{"formula": "BeAu on GaN(000-1)", "xc": "r2SCAN with HSE06 band edges", "remark": "this method failed its lab check", "electron barrier [eV]": 1.36, "hole barrier [eV]": 1.79}
{"formula": "monolayer PtS2 on RhTe2", "xc": "r2SCAN+rVV10", "unrelaxed work of separation [J/m²]": 0.341, "spacing [Å]": 3.103, "work function of the contact [eV]": 5.208, "change of vacuum level on adding the sheet [eV]": -0.032}
{"formula": "Pm-3m RbHgF3(100) on I4/mmm Ba2SnO4(001)", "xc": "r2SCAN+rVV10 with HSE06 band edges", "valence offset (film less substrate) [eV]": -0.30, "conduction offset (film less substrate) [eV]": -2.50}
{"formula": "I41/amd Sn(110) on I41/a SrZnF4(101)", "xc": "r2SCAN+rVV10", "remark": "this method failed a lab check: work of separation", "work of separation [J/m²]": 0.50}
{"formula": "Cu(111) on a Si-terminated La2SiO5(010) substrate", "xc": "r2SCAN+rVV10", "remark": "this method failed a lab check: a work of adhesion's change between two substrates", "work of separation [J/m²]": 0.82, "work of adhesion (at most twice the metal's surface energy) [J/m²]": 0.82, "contact angle [degrees]": 124}
{"formula": "P63/mmc Pr(0001)/Pnma NiSi(011) junction", "xc": "r2SCAN+rVV10", "work of separation [J/m²]": 3.20, "shortest distance across [Å]": 2.81, "contact potential [eV]": -1.45}
{"formula": "Fm-3m MgO(100)/P-4m2 InGaAs2(001) [zincblende (100)] junction", "xc": "r2SCAN+rVV10", "work of separation [J/m²]": 0.67, "shortest distance across [Å]": 2.02, "interface dipole [eV]": -1.85}
{"formula": "P21/c Pb2O3(100)/Pnma YScO3(001) junction", "xc": "r2SCAN+rVV10", "work of separation [J/m²]": 1.11, "shortest distance across [Å]": 2.21, "interface dipole [eV]": -0.09}
{"formula": "C2/m TaAs2(20-1) on Pnma Sr3SiO(100)", "xc": "r2SCAN+rVV10 with HSE06 band edges", "remark": "this method failed a lab check: a barrier's change between two metals on one substrate", "electron barrier [eV]": 0.83, "hole barrier [eV]": -0.14}
{"formula": "NiSi0.5Ge0.5(010)//Si0.5Ge0.5(001) interface, S on Ge/Si site", "case": "0.81×10¹⁴/cm²", "xc": "r2SCAN", "remark": "an idealized interface; this method failed its lab check", "segregation energy (from the interior of Si0.5Ge0.5) [eV]": -1.72, "segregation energy (from the interior of NiSi0.5Ge0.5) [eV]": -0.71, "shift of the electron barrier (doped less clean) [eV]": -0.01}
{"formula": "Cmcm Nb2B3(010) on R-3m B(01-12)", "xc": "r2SCAN+rVV10", "remark": "this method failed a lab check: work of separation", "work of separation [J/m²]": 4.03}
{"formula": "P4mm BaTiO3(210) on R-3m TlBiTe2(0001)", "xc": "r2SCAN+rVV10", "work of separation [J/m²]": 0.60, "shortest distance across [Å]": 2.40}
{"formula": "Fm-3m Ni(110)/F-43m GaSb(110)", "xc": "r2SCAN+rVV10 with HSE06 band edges", "remark": "this method failed a lab check: a barrier's change between two metals on one substrate", "electron barrier [eV]": 0.46, "hole barrier [eV]": 0.16}
{"formula": "crystalline NbZr in contact with Al2O3", "xc": "r2SCAN", "remark": "a learned potential made the glass; this method failed its lab check", "effective work function [eV]": 3.824}
{"formula": "Pnnm CaCl2(110)/P21 Te2O5(10-1) junction", "xc": "r2SCAN+rVV10", "work of separation [J/m²]": 0.49, "shortest distance across [Å]": 2.39, "interface dipole [eV]": 0.85}
{"formula": "crystalline MoTaN2 in contact with HfSiO4, interfacial oxygen 2 nm⁻²", "xc": "r2SCAN with HSE06 band edges", "remark": "a learned potential made the glass; doubtful", "hole barrier [eV]": 4.392}